- SrCaSn2O6 (Pmn2_1): r2SCAN meta-GGA (remark: signs depend on the cell's orientation) electronic contribution to the electro-optic coefficient r33 -0.22 pm/V, electronic contribution to the electro-optic coefficient r51 0.02 pm/V, electronic contribution to the electro-optic coefficient r23 0.03 pm/V, electronic contribution to the electro-optic coefficient r42 0.03 pm/V, electronic contribution to the electro-optic coefficient r13 0.02 pm/V
- Sr2SeO5 (I4mm): r2SCAN meta-GGA (remark: signs depend on the cell's orientation) electronic contribution to the electro-optic coefficient r33 0.27 pm/V, electronic contribution to the electro-optic coefficient r51 -0.26 pm/V, electronic contribution to the electro-optic coefficient r13 -0.24 pm/V
- aluminum monoselenide (P-6m2): r2SCAN and r2SCAN+rVV10 (remark: signs depend on the cell's orientation) electronic contribution to the electro-optic coefficient r22 1.47 pm/V
- La4NS3Cl3 (P63mc): r2SCAN meta-GGA (remark: signs depend on the cell's orientation) electronic contribution to the electro-optic coefficient r33 -1.17 pm/V, electronic contribution to the electro-optic coefficient r13 0.29 pm/V, electronic contribution to the electro-optic coefficient r51 0.27 pm/V
- Ga7Te10 (R32): r2SCAN and r2SCAN+rVV10 (remark: signs depend on the cell's orientation) electronic contribution to the electro-optic coefficient r11 1.69 pm/V, electronic contribution to the electro-optic coefficient r41 0.00 pm/V
- Al2Sn2S5 (Pna21): r2SCAN meta-GGA (remark: signs depend on the cell's orientation) electronic contribution to the electro-optic coefficient r33 -1.72 pm/V, electronic contribution to the electro-optic coefficient r23 -1.09 pm/V, electronic contribution to the electro-optic coefficient r42 -0.99 pm/V, electronic contribution to the electro-optic coefficient r51 0.08 pm/V, electronic contribution to the electro-optic coefficient r13 0.09 pm/V
- In2Se2S (I41md): r2SCAN and r2SCAN+rVV10 (remark: signs depend on the cell's orientation) electronic contribution to the electro-optic coefficient r33 -1.85 pm/V, electronic contribution to the electro-optic coefficient r13 0.74 pm/V, electronic contribution to the electro-optic coefficient r51 0.77 pm/V
- Pb3TiO5 (P2_1): r2SCAN meta-GGA (remark: signs depend on the cell's orientation) electronic contribution to the electro-optic coefficient r43 -0.67 pm/V, electronic contribution to the electro-optic coefficient r32 -0.70 pm/V, electronic contribution to the electro-optic coefficient r22 1.06 pm/V, electronic contribution to the electro-optic coefficient r41 -0.15 pm/V, electronic contribution to the electro-optic coefficient r63 -0.14 pm/V, electronic contribution to the electro-optic coefficient r12 -0.43 pm/V
- MgCdS2 (R3m): r2SCAN meta-GGA (remark: signs depend on the cell's orientation) electronic contribution to the electro-optic coefficient r22 -1.13 pm/V, electronic contribution to the electro-optic coefficient r33 1.38 pm/V, electronic contribution to the electro-optic coefficient r13 -0.62 pm/V, electronic contribution to the electro-optic coefficient r51 -0.62 pm/V
- AgAlGeO4 (I-4): r2SCAN meta-GGA (remark: signs depend on the cell's orientation) electronic contribution to the electro-optic coefficient r13 0.21 pm/V, electronic contribution to the electro-optic coefficient r51 0.21 pm/V, electronic contribution to the electro-optic coefficient r63 -0.10 pm/V, electronic contribution to the electro-optic coefficient r41 -0.10 pm/V
- AgInGeSe4 (I-4): r2SCAN and r2SCAN+rVV10 (remark: signs depend on the cell's orientation) electronic contribution to the electro-optic coefficient r41 -3.94 pm/V, electronic contribution to the electro-optic coefficient r63 -3.93 pm/V, electronic contribution to the electro-optic coefficient r51 2.53 pm/V, electronic contribution to the electro-optic coefficient r13 2.53 pm/V
- Al2CS (I-42d): r2SCAN meta-GGA (remark: signs depend on the cell's orientation) electronic contribution to the electro-optic coefficient r63 0.95 pm/V, electronic contribution to the electro-optic coefficient r41 1.00 pm/V
- SrZn(AsO4)(OH) (P2_12_12_1): r2SCAN meta-GGA (remark: signs depend on the cell's orientation) electronic contribution to the electro-optic coefficient r41 0.07 pm/V, electronic contribution to the electro-optic coefficient r63 0.07 pm/V, electronic contribution to the electro-optic coefficient r52 0.07 pm/V
- In4Se3S (P6_3mc): r2SCAN and r2SCAN+rVV10 (remark: signs depend on the cell's orientation) electronic contribution to the electro-optic coefficient r13 0.38 pm/V, electronic contribution to the electro-optic coefficient r51 0.41 pm/V, electronic contribution to the electro-optic coefficient r33 0.03 pm/V
- Sn3PS4F3 (R3): r2SCAN meta-GGA (remark: signs depend on the cell's orientation) electronic contribution to the electro-optic coefficient r51 -2.17 pm/V, electronic contribution to the electro-optic coefficient r13 -2.54 pm/V, electronic contribution to the electro-optic coefficient r11 0.20 pm/V, electronic contribution to the electro-optic coefficient r22 0.13 pm/V, electronic contribution to the electro-optic coefficient r33 1.43 pm/V, electronic contribution to the electro-optic coefficient r41 0.00 pm/V
- Se2S (C2): r2SCAN and r2SCAN+rVV10 (remark: signs depend on the cell's orientation) electronic contribution to the electro-optic coefficient r61 10.9 pm/V, electronic contribution to the electro-optic coefficient r12 9.43 pm/V, electronic contribution to the electro-optic coefficient r22 -4.65 pm/V, electronic contribution to the electro-optic coefficient r43 1.60 pm/V, electronic contribution to the electro-optic coefficient r63 0.83 pm/V, electronic contribution to the electro-optic coefficient r32 0.89 pm/V
- Sc2Zr8O19 (P-4m2): r2SCAN meta-GGA (remark: signs depend on the cell's orientation) electronic contribution to the electro-optic coefficient r51 -0.13 pm/V, electronic contribution to the electro-optic coefficient r13 -0.12 pm/V
- BaBi2Ga2O7 (C2): r2SCAN meta-GGA (remark: signs depend on the cell's orientation) electronic contribution to the electro-optic coefficient r22 1.22 pm/V, electronic contribution to the electro-optic coefficient r41 0.28 pm/V, electronic contribution to the electro-optic coefficient r43 0.39 pm/V, electronic contribution to the electro-optic coefficient r52 0.28 pm/V, electronic contribution to the electro-optic coefficient r32 0.46 pm/V, electronic contribution to the electro-optic coefficient r12 -1.16 pm/V
- BaAg2HfSe4 (I222): r2SCAN and r2SCAN+rVV10 (remark: signs depend on the cell's orientation) electronic contribution to the electro-optic coefficient r52 -1.40 pm/V, electronic contribution to the electro-optic coefficient r41 -1.44 pm/V, electronic contribution to the electro-optic coefficient r63 -1.32 pm/V
- Sr4BiAsO (I4mm): r2SCAN and r2SCAN+rVV10 (remark: signs depend on the cell's orientation) electronic contribution to the electro-optic coefficient r13 0.52 pm/V, electronic contribution to the electro-optic coefficient r51 0.56 pm/V, electronic contribution to the electro-optic coefficient r33 -0.85 pm/V
- InAl2As3 (Cc): r2SCAN and r2SCAN+rVV10 (remark: signs depend on the cell's orientation) electronic contribution to the electro-optic coefficient r33 -2.59 pm/V, electronic contribution to the electro-optic coefficient r21 -1.81 pm/V, electronic contribution to the electro-optic coefficient r62 -1.82 pm/V, electronic contribution to the electro-optic coefficient r11 1.78 pm/V, electronic contribution to the electro-optic coefficient r23 1.27 pm/V, electronic contribution to the electro-optic coefficient r42 1.29 pm/V
- Al2GeTe (I-42d): r2SCAN and r2SCAN+rVV10 (remark: signs depend on the cell's orientation) electronic contribution to the electro-optic coefficient r63 2.80 pm/V, electronic contribution to the electro-optic coefficient r41 2.85 pm/V
- 4H-ZnS (P63mc): r2SCAN meta-GGA (remark: signs depend on the cell's orientation) electronic contribution to the electro-optic coefficient r33 -1.54 pm/V, electronic contribution to the electro-optic coefficient r13 0.68 pm/V, electronic contribution to the electro-optic coefficient r51 0.68 pm/V
- KSr4(BO3)3 (Ama2): r2SCAN meta-GGA (remark: signs depend on the cell's orientation) electronic contribution to the electro-optic coefficient r42 0.35 pm/V, electronic contribution to the electro-optic coefficient r23 0.37 pm/V, electronic contribution to the electro-optic coefficient r51 -0.11 pm/V, electronic contribution to the electro-optic coefficient r13 -0.12 pm/V, electronic contribution to the electro-optic coefficient r33 -0.09 pm/V
- Ag2BeSnS4 (I-4): r2SCAN meta-GGA (remark: signs depend on the cell's orientation) electronic contribution to the electro-optic coefficient r41 -2.29 pm/V, electronic contribution to the electro-optic coefficient r63 -2.23 pm/V, electronic contribution to the electro-optic coefficient r13 -3.11 pm/V, electronic contribution to the electro-optic coefficient r51 -3.20 pm/V
- Ca2MgP2 (Cmc2_1): r2SCAN meta-GGA (remark: signs depend on the cell's orientation) electronic contribution to the electro-optic coefficient r23 0.64 pm/V, electronic contribution to the electro-optic coefficient r42 0.64 pm/V, electronic contribution to the electro-optic coefficient r13 -0.20 pm/V, electronic contribution to the electro-optic coefficient r33 0.14 pm/V, electronic contribution to the electro-optic coefficient r51 -0.21 pm/V
- ZnGa2Te2Se2 (P1): r2SCAN and r2SCAN+rVV10 (remark: signs depend on the cell's orientation) electronic contribution to the electro-optic coefficient r63 4.11 pm/V, electronic contribution to the electro-optic coefficient r52 3.97 pm/V, electronic contribution to the electro-optic coefficient r41 3.86 pm/V, electronic contribution to the electro-optic coefficient r43 0.91 pm/V, electronic contribution to the electro-optic coefficient r32 0.86 pm/V, electronic contribution to the electro-optic coefficient r22 0.64 pm/V
- chalcopyrite zinc tin phosphide: r2SCAN meta-GGA (remark: signs depend on the cell's orientation) electronic contribution to the electro-optic coefficient r63 -3.00 pm/V, electronic contribution to the electro-optic coefficient r41 -3.00 pm/V
- Mg2MoO4(SeO3) (P2_1): r2SCAN meta-GGA (remark: signs depend on the cell's orientation) electronic contribution to the electro-optic coefficient r52 0.02 pm/V, electronic contribution to the electro-optic coefficient r12 -0.35 pm/V, electronic contribution to the electro-optic coefficient r32 -0.12 pm/V, electronic contribution to the electro-optic coefficient r61 -0.35 pm/V, electronic contribution to the electro-optic coefficient r41 0.02 pm/V, electronic contribution to the electro-optic coefficient r63 0.01 pm/V
- KYSiS4 (P21): r2SCAN meta-GGA (remark: signs depend on the cell's orientation) electronic contribution to the electro-optic coefficient r22 -0.95 pm/V, electronic contribution to the electro-optic coefficient r32 0.52 pm/V, electronic contribution to the electro-optic coefficient r52 -0.11 pm/V, electronic contribution to the electro-optic coefficient r12 0.27 pm/V, electronic contribution to the electro-optic coefficient r43 0.42 pm/V, electronic contribution to the electro-optic coefficient r61 0.29 pm/V
- SrCaLaBiO6 (Pc): r2SCAN meta-GGA (remark: signs depend on the cell's orientation) electronic contribution to the electro-optic coefficient r13 0.33 pm/V, electronic contribution to the electro-optic coefficient r23 -0.47 pm/V, electronic contribution to the electro-optic coefficient r11 0.27 pm/V, electronic contribution to the electro-optic coefficient r31 -0.10 pm/V, electronic contribution to the electro-optic coefficient r42 -0.48 pm/V, electronic contribution to the electro-optic coefficient r51 0.35 pm/V
- Cs3B6H12S4Br (P6_3mc): r2SCAN meta-GGA (remark: signs depend on the cell's orientation) electronic contribution to the electro-optic coefficient r33 -0.23 pm/V, electronic contribution to the electro-optic coefficient r13 0.00 pm/V, electronic contribution to the electro-optic coefficient r51 0.00 pm/V